Simulation summary

L12 TiNi3 (Pm-3m) was studied in PET-OMat-S (machine-learned potential), where its bulk elastic modulus equals 194 GPa.
triclinic VS2IBr (P-1, no. 2) was studied in MACE-MPA-0+D3(BJ) (machine-learned potential) (remark: doubtful: it relaxed to a cell whose proportions differ from the given one's by over 8%), where its bulk elastic modulus equals 25 GPa.
orthorhombic SrMgLa2 (Pmm2, no. 25) was studied in GGA-PBEsol, where its bulk elastic modulus equals 23 GPa.
rhombohedral InPO2 (R-3m, no. 166) was studied in SevenNet-l3i5 (machine-learned potential) (remark: doubtful: it relaxed to a cell whose proportions differ from the given one's by over 8%), where its bulk elastic modulus equals 105 GPa.
Within rVV10, monoclinic Hf2SnS4Se2 (Cm, no. 8) is found to have a bulk elastic modulus of 35 GPa.
zinc-blende Si0.5Ge0.5 was studied in PET-OMAD-S (machine-learned potential), where its bulk elastic modulus equals 77 GPa.
Within MACE-MPA-0 (machine-learned potential), orthorhombic Co5Ga (Cmmm, no. 65) is found to have a bulk elastic modulus of 177 GPa.
Within GGA-PBEsol, tetragonal ScZnAsO (P4/nmm, no. 129) is found to have a bulk elastic modulus of 89 GPa.
Co4Al2InGe (Pmmm) was studied in GGA-PBEsol, where its bulk elastic modulus equals 179 GPa.
triclinic ordered In0.5Ga0.5Se (P-1, no. 2) was studied in SevenNet-0 (machine-learned potential), where its bulk elastic modulus equals 14 GPa.
Within r²SCAN, MgLu3O (Pm-3m) is found to have a bulk elastic modulus of 80 GPa.
monoclinic Sc2TaNbO8 (P2, no. 3) was studied in GGA-PBEsol, where its bulk elastic modulus equals 179 GPa.